## Nb14WAl (space group P4/mmm)
r²SCAN results
average Bader volume of Nb: 17.6 Å3
average Bader volume of W: 20.9 Å3
average Bader volume of Al: 16.8 Å3

## monoclinic cesium scandium neptunium telluride (Cs3Sc2NpTe6) (space group #12)
r2SCAN+rVV10 results
average Bader volume of Cs: 39.2 Å3
average Bader volume of Sc: 12.3 Å3
average Bader volume of Np: 23.9 Å3
average Bader volume of Te: 46.9 Å3

## monoclinic C6H6ClNO2S (space group #9)
r2SCAN+rVV10 results
average Bader volume of C: 10.8 Å3
average Bader volume of H: 5.2 Å3
average Bader volume of O: 17.1 Å3
average Bader volume of N: 17.2 Å3
average Bader volume of S: 5.5 Å3
average Bader volume of Cl: 30.3 Å3

## rhombohedral europium molybdenum fluoride (EuMoF6) (space group #148)
r2SCAN+U results
average Bader volume of Eu: 16.4 Å3
average Bader volume of Mo: 12.2 Å3
average Bader volume of F: 17.1 Å3

## trigonal potassium neptunium tin chloride (KNpSnCl6) (space group #163)
r2SCAN+U results
average Bader volume of K: 22.7 Å3
average Bader volume of Np: 21.6 Å3
average Bader volume of Sn: 22.6 Å3
average Bader volume of Cl: 37.3 Å3

## tetragonal Gd2Cu2Cd intermetallic (space group #127)
r²SCAN results
average Bader volume of Gd: 19.1 Å3
average Bader volume of Cu: 20.9 Å3
average Bader volume of Cd: 27.5 Å3

## Cs2TeI4Br2 (space group I4/mmm)
r2SCAN+rVV10 results
average Bader volume of Cs: 40.0 Å3
average Bader volume of Te: 21.6 Å3
average Bader volume of I: 48.2 Å3
average Bader volume of Br: 40.1 Å3

## rhombohedral cadmium zinc selenide (CdZn4Se5) (space group #160)
r²SCAN results
average Bader volume of Cd: 21.1 Å3
average Bader volume of Zn: 14.9 Å3
average Bader volume of Se: 31.6 Å3

## orthorhombic thallium europium selenide (TlEu2Se3) (space group #71)
r2SCAN+rVV10 results
average Bader volume of Tl: 28.3 Å3
average Bader volume of Eu: 20.1 Å3
average Bader volume of Se: 34.9 Å3

## Lu3Ir3Ga8 (space group Immm)
r²SCAN results
average Bader volume of Lu: 14.8 Å3
average Bader volume of Ir: 21.4 Å3
average Bader volume of Ga: 16.9 Å3

## rhombohedral strontium lanthanum fluoride (Sr2LaF7) (space group #160)
r²SCAN results
average Bader volume of Sr: 16.6 Å3
average Bader volume of La: 17.3 Å3
average Bader volume of F: 14.3 Å3

## Ca5Sn3S11 (space group P-1)
r2SCAN+rVV10 results
average Bader volume of Ca: 14.1 Å3
average Bader volume of Sn: 18.6 Å3
average Bader volume of S: 32.2 Å3

## cubic Sr4Bi3 intermetallic (space group #220)
r2SCAN+rVV10 results
average Bader volume of Sr: 22.1 Å3
average Bader volume of Bi: 56.5 Å3

## Cs2IrF6 (space group P-3m1)
r²SCAN results
average Bader volume of Cs: 32.9 Å3
average Bader volume of Ir: 12.1 Å3
average Bader volume of F: 15.1 Å3

## monoclinic Sn13O10F6 (space group #15)
r²SCAN results
average Bader volume of Sn: 27.6 Å3
average Bader volume of O: 13.3 Å3
average Bader volume of F: 17.2 Å3

## monoclinic NaScP2O7 (space group #14)
r²SCAN results
average Bader volume of Na: 8.8 Å3
average Bader volume of Sc: 8.4 Å3
average Bader volume of P: 2.8 Å3
average Bader volume of O: 16.3 Å3

## monoclinic V6Ru5Ir intermetallic (space group #10)
r²SCAN results
average Bader volume of V: 9.3 Å3
average Bader volume of Ru: 17.3 Å3
average Bader volume of Ir: 19.7 Å3

## orthorhombic Ce3Au6Sn5 intermetallic (space group #59)
r²SCAN results
average Bader volume of Ce: 22.0 Å3
average Bader volume of Au: 24.7 Å3
average Bader volume of Sn: 22.5 Å3

## Sr2YSnO6 (space group P21/c)
r²SCAN results
average Bader volume of Sr: 16.8 Å3
average Bader volume of Y: 12.0 Å3
average Bader volume of Sn: 9.7 Å3
average Bader volume of O: 15.0 Å3

## tetragonal sodium strontium zirconium fluoride (Na2SrZrF8) (space group #82)
r²SCAN results
average Bader volume of Na: 8.7 Å3
average Bader volume of Sr: 16.3 Å3
average Bader volume of Zr: 9.4 Å3
average Bader volume of F: 15.4 Å3

## CsTi(C2O4)2·5H2O (space group P21/m)
r2SCAN+U+rVV10 results
average Bader volume of Cs: 34.5 Å3
average Bader volume of Ti: 8.1 Å3
average Bader volume of H: 1.7 Å3
average Bader volume of C: 4.4 Å3
average Bader volume of O: 15.7 Å3

## orthorhombic Y3Pt4In4 intermetallic (space group #71)
r²SCAN results
average Bader volume of Y: 15.7 Å3
average Bader volume of Pt: 27.7 Å3
average Bader volume of In: 20.2 Å3

## monoclinic CaY2ScBi4 intermetallic (space group #10)
r2SCAN+rVV10 results
average Bader volume of Ca: 14.6 Å3
average Bader volume of Y: 17.6 Å3
average Bader volume of Sc: 13.4 Å3
average Bader volume of Bi: 45.2 Å3

## orthorhombic iron oxide (Fe3O4) (space group #74)
r2SCAN+U results
average Bader volume of Fe: 8.6 Å3
average Bader volume of O: 12.3 Å3

## tetragonal strontium magnesium silver antimonide (Sr2MgAg3Sb4) (space group #115)
r2SCAN+rVV10 results
average Bader volume of Sr: 21.3 Å3
average Bader volume of Mg: 7.4 Å3
average Bader volume of Ag: 23.6 Å3
average Bader volume of Sb: 35.8 Å3

## orthorhombic TiVRh intermetallic (space group #65)
r²SCAN results
average Bader volume of Ti: 9.9 Å3
average Bader volume of V: 12.9 Å3
average Bader volume of Rh: 20.4 Å3

## trigonal Cs3ClF2 (space group #164)
r2SCAN+rVV10 results
average Bader volume of Cs: 36.4 Å3
average Bader volume of Cl: 36.8 Å3
average Bader volume of F: 18.2 Å3

## cubic barium mercury fluoride (BaHg4F12) (space group #229)
r²SCAN results
average Bader volume of Ba: 22.6 Å3
average Bader volume of Hg: 17.5 Å3
average Bader volume of F: 15.4 Å3

## tetragonal lanthanum nickel platinum nitride (La2NiPtN) (space group #123)
r²SCAN results
average Bader volume of La: 20.6 Å3
average Bader volume of Ni: 15.6 Å3
average Bader volume of Pt: 29.7 Å3
average Bader volume of N: 12.0 Å3

## orthorhombic CaAgGa2 intermetallic (space group #62)
r²SCAN results
average Bader volume of Ca: 13.8 Å3
average Bader volume of Ag: 23.3 Å3
average Bader volume of Ga: 21.0 Å3

## C12H24CaCl2N6O7 (space group C2)
r2SCAN+rVV10 results
average Bader volume of Ca: 12.3 Å3
average Bader volume of C: 8.0 Å3
average Bader volume of O: 18.5 Å3
average Bader volume of N: 14.3 Å3
average Bader volume of H: 4.1 Å3
average Bader volume of Cl: 34.0 Å3

## trigonal cesium lithium telluride (Cs2Li12Te7) (space group #147)
r2SCAN+rVV10 results
average Bader volume of Cs: 36.0 Å3
average Bader volume of Li: 4.2 Å3
average Bader volume of Te: 57.4 Å3